Crystal & Space group & System & Functional & Shortest N···N pair distance d$_{min}$ [angstrom] \\
\hline
Si$_{8}$C$_{7}$N & No. 42 & close dopant pair & DFT-PBEsol & 3.026 \\
Cs$_{2}$Os$_{4}$O$_{11}$N & No. 1 & distant pair & DFT-r2SCAN & 4.408 \\